weberite-type La₃NbO₇ (No. 62), at 300 K | DFT (r2SCAN) | heat-carrier mean free path (median): 4.8 nm | median phonon group velocity (heat-carrying modes): 2.5 km s⁻¹ | thermal-conductivity-weighted median phonon lifetime: 2.3 ps